Computed values

Formula  Case  Functional  Remark  CBM depth below vacuum [eV]
Sn₂SSe  2D slab  WC  doubtful  3.39
MoSTe  2D slab  PBEsol  doubtful  3.37
CdPSe3  sheet, +1% biaxial strain in its plane  HSE06@PBE  -  3.92
GaS  2D slab  PBE  -  3.91